Computed values

compound; space group; system; functional; remark; result
rutile TiO2 with 1 Y for Ti and 1 Sb for Ti in 16 formula units; -; lowest arrangement found, stress-free, space group Cm, the ideal rutile cell's axes a ≤ b; PBEsol; "the same calculation in r2SCAN+rVV10 missed its lab check; the rutile cell can't hold a distortion that may lower it; functionals disagree on how polar it is; the cell is polar, so this may be a frozen ferroelectric's response; undoped rutile TiO2 comes out much too soft"; "soft-mode wavenumber along a 37 1/cm; soft-mode frequency ωs in the b direction 37 1/cm; soft TO mode frequency for E ∥ c 103 1/cm; soft-mode dielectric strength normalised to the sum over all polar phonons (E ∥ a) 0.36; soft-mode fraction of the ionic dielectric constant along b 0.36; soft-mode fraction of the ionic dielectric constant along c 0.12"
Sr-substituted m-phase Hf0.5Zr0.5O2 (P21/c) with a Sr cation fraction of 3.12% and a compensating O-vacancy fraction of 1.56%; -; film constrained in plane to the (001) net of the polar phase, biaxially strained by -1%, own lowest-energy orientation, alloy modeled by one Zr16Hf15SrO63 SQS; r2SCAN+rVV10; -; mean Bader net atomic charge on zirconium 2.67 e
otherwise H-covered Ge(001)-2×1; -; "reaction C(CH3)3* → H* + CH2C(CH3)2(g) (β-hydride elimination; the group's β H atom goes to the Ge atom that bore the alkyl) at the two atoms of one dimer (Ge-C(CH3)3 and Ge-H), 2.56 nm² cell"; ωB97M-V//r2SCAN+rVV10; not checked against measurements; ΔE to the non-interacting products (reaction energy) 1.42 eV
Pbcn-phase HfO2 supercell with substitutional doping of 12.5 Gd per 100 cations and 6.25 F per 100 anions; -; fully relaxed, single Hf28Gd4O60F4 SQS; r2SCAN+rVV10; -; "effective coordination number of F 3.1; average bond length lav of F 2.229 angstrom"
H solute atom at the Σ3 (111) symmetric tilt grain boundary about [1-10] in fcc Al; -; Γ = 1/0.83 atoms/nm²; PBEsol; the same calculation in r2SCAN missed its lab check; solute binding energy at the most stable site relative to an interstitial site in bulk Al, negative if bound -0.05 eV
rearranged a-Si3N4 slab with NH2 and NH species; -; one impact of a neutral 35 eV Ar atom, incident along the normal, aimed at a point 0.1 Å from the highest Si atom, on a line that passes 0.60 Å from H 0.7 Å above the top and 0.66 Å from N at the top, slab at 0 K; r2SCAN+rVV10 on r2SCAN geometries; "not checked against measurements; a longer run might end differently; one trajectory, not a mean; a learned potential made the glass"; ΔE from the pre-impact slab and free projectile to the relaxed slab and everything that left it, at rest 4.70 eV
reaction [MoO2(C2O4)(H2O)2] + C2H2O4 ⇌ [MoO2(C2HO4)2(H2O)] + H2O in aqueous solution; -; ligand, in any protonation state: oxalate; r2SCAN-D4/SMD//B3LYP-D4 with 12 explicit outer waters; not checked against measurements, and ωB97M-V/SMD's mean absolute error on binding constants is 2.5 log units; log Keq at 25 °C -5.0
Zn 2-atom cluster on dimerized Si(100)-(2×1) carrying a single H on every dimer atom; -; no reaction with the surface; PBEsol; the same calculation in r2SCAN+rVV10 missed its lab check; E_upright/heaped − E_flat 0.25 eV
CH3CH2I* → C2H5* + I* on Ru(0001) precovered with 9.8 O/nm²; -; lateral cell area: 1.02 nm²; harmonic transition-state theory on r2SCAN+rVV10//rev-vdW-DF2; "the same calculation in rev-vdW-DF2 missed its lab check on clean surfaces' barriers; the layer rearranges into a higher form than its reference, and a lower one may exist; a structure isn't fully relaxed"; log10(k_rev/s⁻¹) at 300 °C, per site at unit coverages 2.3
baddeleyite-type HfO2; -; N-Sc pair (N(O)–Sc(Hf)), charge +1, spin 1/2, on the O site with 3 Hf at a mean 2.08 Å, about C1 symmetry, nucleus: O with 2 Hf at 2.02 to 2.10 Å and 1 Sc at 2.10 Å, 2.63 Å from the atom with the most spin; HSE06; -; "¹⁷O principal hyperfine coupling constant (smallest in magnitude) -0.77 MHz; ¹⁷O HFC principal value Aii (second largest in magnitude) -1.22 MHz; principal component of A(¹⁷O) with the largest absolute value -12.9 MHz; core-polarisation term of the isotropic ¹⁷O HFCC 3.11 MHz"
copper (111) (clean starting surface, added chlorine coverage 9.1 nm⁻²); -; recoil ejection of CuCl from the surface, outward normal recoil on the CuCl moiety as a whole, bridging ligands shared with neighbours included, surface coordination 9 Cu-Cu/2 Cu-Cl/2 Cl-Cu, Cu 1.60 Å down from the highest atom, 0.66 nm² surface cell, 0 K, 5.297 eV, one trajectory; r2SCAN molecular dynamics; -; "upward displacement of the CuCl after 150.13 fs 3.56 angstrom; upward displacement of the CuCl after 181.39 fs 4.04 angstrom; upward displacement of the CuCl after 221.58 fs 4.53 angstrom; upward displacement of the CuCl after 270.7 fs 5.00 angstrom"
single adatom of Ag at a step of type A (square microfacet) on Zn(0001); -; -; transition-state theory on PBEsol with r2SCAN+rVV10's prefactor; "the same calculation in r2SCAN+rVV10 missed its lab check on barriers; the prefactor is assumed, and may be tenfold off; only a scale, as the barrier is under 3 kT"; "kex,down per path (T = 25 °C) 8.3e+11 s⁻¹; kex,down per path (T = 100 °C) 9.2e+11 s⁻¹; kex,down per path (T = 250 °C) 1e+12 s⁻¹; kex,down per path (T = 400 °C) 1.1e+12 s⁻¹"
ordered Hf0.5Zr0.5O2; Pc; Ga-N pair (Ga(Hf)–N(O)), polar orthorhombic phase, Hf and Zr in alternate (001) planes, charge +3, at a 3-fold site of O, C1 symmetry, local vibrational mode: the 2nd highest of 2 found about its light atoms, an asymmetric O-N-O stretch; r2SCAN; "its lab check passed, but had no case like this; further local modes may be missing"; "mode frequency (harmonic) 986 1/cm; localised-mode wavenumber in the harmonic approximation for ¹⁵N rather than ¹⁴N on the defect's N site 966 1/cm; harmonic frequency ω with an O atom 1.36 Å away from the defect's N labeled as ¹⁸O instead of ¹⁶O 972 1/cm"
clean AlN(10-10); -; ordered monolayer of the thiol C11H25NS (R-SH → RS* + H*, R = 11-aminoundecyl, H* on a surface anion), packing density 4.32 molecules/nm², 2 per supercell; rev-vdW-DF2; this kind of calculation missed its lab check; monolayer thickness (top atom of the uncoated surface to top atom of the molecules, excluding H) 13.8 angstrom
Si–N bond cleavage in the silicon oxynitride cluster model Si(OSiH3)(NH2)2-NHSiH3 by H2F3⁻ in aqueous solution; -; associative attack at 1 molar etchant, with 3 more water molecules included explicitly; ωB97M-V/SMD//B3LYP-D4; this method missed its lab check; "ΔG(separated reactants → reactant complex) at 25 °C 15.0 kJ mol⁻¹; Gibbs energy of activation Δ‡G for TS1 measured from the isolated reactants (formation of the Si-F bond, 25 °C) 27.5 kJ mol⁻¹; free-energy difference at 25 °C (first intermediate, an adduct, minus separated reactants) -36.4 kJ mol⁻¹; free energy of the hydrogen-transfer transition state TS2 with respect to the isolated reactants at 25 °C -20.9 kJ mol⁻¹; Gibbs energy ΔG of the 2nd intermediate (addition complex) relative to the infinitely separated reactants at 25 °C -48.4 kJ mol⁻¹; ΔG(isolated reactants → TS3) at 25 °C with the Si-F bond forming in TS3 -13.0 kJ mol⁻¹"
amorphous La2O3/amorphous HfO2 heterostructure; -; "O atom (bonded to 4 La at 2.37 to 2.52 Å; 2.7 Å from the defect's centre; 3.1 Å into the amorphous La2O3 from the interface) at an O vacancy (charge +1; spin moment 1 μB; 3.5 Å into the amorphous La2O3 from the interface) in a stack"; HSE06 ΔSCF; "atoms' shifts narrowly missed their lab check; one small model of the interface; the mean of any spin-split line"; O 1s binding energy shift with respect to the same atom without the defect 0.06 eV